First-principles data

According to r2SCAN+rVV10, amorphous Si-Mg-O-N (cation ratio Si:Mg = 84:16, N/(N+O) = 0.49) (remark: a learned potential made the glass) has a mass density ρm of 2.82 g/cm3.
At the r2SCAN with HSE06's shift level, amorphous Si–As–Te (25 at.% Si, 32 at.% As and 43 at.% Te) (remark: a learned potential made the glass) shows a refractive index at a wavelength of 1550 nm of 3.528.
According to r2SCAN with HSE06's shift, amorphous Ge–Si–S (28 at.% Ge, 39 at.% Si and 33 at.% S) (remark: a learned potential made the glass; this method failed a lab check: Tauc gap, between like materials) has a computed optical gap E_opt from Tauc extrapolation of 1.237 eV.
According to r2SCAN+rVV10, amorphous As–Te–Se (35 at.% As, 60 at.% Te and 5 at.% Se) (remark: a learned potential made the glass) has a mass density ρm of 5.33 g/cm3.
According to r2SCAN+rVV10, amorphous Si-Al-O-N (cation ratio Si:Al = 62:38, N/(N+O) = 0.43) (remark: a learned potential made the glass) has a specific heat capacity in the harmonic approximation at 100 K of 0.207 J g⁻¹ K⁻¹, a specific heat capacity in the harmonic approximation at 150 K of 0.367 J g⁻¹ K⁻¹, a specific heat capacity in the harmonic approximation at 200 K of 0.510 J g⁻¹ K⁻¹, a specific heat capacity in the harmonic approximation at 250 K of 0.632 J g⁻¹ K⁻¹, a specific heat capacity in the harmonic approximation at room temperature of 0.733 J g⁻¹ K⁻¹ and a specific heat capacity in the harmonic approximation at 400 K of 0.882 J g⁻¹ K⁻¹.
According to r2SCAN+rVV10, amorphous Si0.64Zn0.23Zr0.13Ox (remark: a learned potential made the glass) has a specific heat capacity in the harmonic approximation at 500 K of 0.772 J g⁻¹ K⁻¹ and a specific heat capacity in the harmonic approximation at 600 K of 0.815 J g⁻¹ K⁻¹.
At the r2SCAN+rVV10 level, amorphous Ge–Te–Se (27 at.% Ge, 17 at.% Te and 56 at.% Se) (remark: a learned potential made the glass) shows a dens. of 4.417 g/cm3, a Young's modulus (Y) of 15.515 GPa, a ⟨CN⟩ of 2.553, an avg. bond length of 2.439 Å and a per-atom formation energy of -0.130 eV atom⁻¹.
At the r2SCAN+rVV10 level, amorphous Ta52Al48 oxide (remark: a learned potential made the glass) shows a specific heat capacity in the harmonic approximation at 100 K of 0.142 J g⁻¹ K⁻¹, a specific heat capacity in the harmonic approximation at 150 K of 0.220 J g⁻¹ K⁻¹, a specific heat capacity in the harmonic approximation at 200 K of 0.286 J g⁻¹ K⁻¹, a specific heat capacity in the harmonic approximation at 250 K of 0.337 J g⁻¹ K⁻¹, a specific heat capacity in the harmonic approximation at room temperature of 0.377 J g⁻¹ K⁻¹ and a specific heat capacity in the harmonic approximation at 400 K of 0.431 J g⁻¹ K⁻¹.
According to r2SCAN+rVV10, amorphous C84H16 at 2.665 g/cm³ (remark: a learned potential made the glass; the glass is under strong stress) has a Cahill-Watson-Pohl minimum thermal conductivity at room temperature of 1.9 W/(m·K), a glass-limit thermal conductivity from Cahill's formula for T ≫ ΘD of 4.9 W/(m·K), a longitudinal sound velocity of 14.0 km s⁻¹ and a shear sound velocity of 8.17 km s⁻¹.
At the r2SCAN+rVV10 level, amorphous In0.63Sn0.23Si0.08W0.06Ox (remark: a learned potential made the glass) shows an electronic dielectric constant εel of 4.19 and a zero-frequency dielectric constant of 15.4.
According to hybrid DFT (HSE06), the C_i defect in amorphous zirconium-oxygen (33.3 at.% Zr and 66.7 at.% O) (remark: this method missed its lab check; a learned potential made the glass; often inside a band) has a standard deviation over sites of the vertical charge transition level above the VBM, charge +2 to +3 of 0.28 eV.
At the DFT (r2SCAN) level, amorphous Ti–Co (56 at.% Ti and 44 at.% Co) (remark: a learned potential made the glass; this method failed its lab check) shows a lattice thermal conductivity at room temperature of 0.90 W/(m·K).
According to r2SCAN+rVV10, amorphous La46Hf40Sc14 oxide (remark: a learned potential made the glass; this method failed its lab check; its conductivities tend to be low) has an Allen-Feldman thermal conductivity at 600 K of 0.877 W/(m·K).
At the hybrid DFT (HSE06) level, the C_Al defect in amorphous aluminum-hafnium-oxygen (25 at.% Al, 12.5 at.% Hf and 62.5 at.% O) (site-averaged) (remark: this method failed its lab check; a learned potential made the glass) shows a donor level (+1/0) above Ev of 4.61 eV, a donor level (+1/0) below Ec of 1.12 eV, an acceptor level (0/-1) above Ev of 3.13 eV, an acceptor level (0/-1) below Ec of 2.60 eV, a transition level (+1/-1) above Ev of 3.87 eV and a transition level (+1/-1) below Ec of 1.86 eV.
At the hybrid DFT (HSE06) level, the W_Hf defect in amorphous hafnium-oxygen (33.3 at.% Hf and 66.7 at.% O) (site-averaged) (remark: this method failed its lab check; a learned potential made the glass) shows a Hubbard correlation energy U_eff of the center with charge +1 of 0.68 eV and a Hubbard correlation energy U_eff of the center with charge 0 of 0.86 eV.
According to r2SCAN with HSE06's shift, amorphous Ge–As–Se (14 at.% Ge, 8 at.% As and 78 at.% Se) (remark: a learned potential made the glass; this method failed a lab check: Tauc gap, between like materials) has a computed optical gap E_opt from Tauc extrapolation of 1.634 eV.